crystal; system; method; remark; adsorption energy of the unreacted molecule (negative = exothermic) [eV]; net reaction energy including product desorption, relative to the separated reactants [eV]
bare zinc-blende ZnS(110); "etch step *Zn + *SH + HCl(g) → *Zn-Cl + H2S(g) (HCl turning SH into H2S; once the site has reacted with 1 HCl), 1.22 nm² cell"; rev-vdW-DF2//r²SCAN+rVV10; not checked against measurements; -0.59; 0.30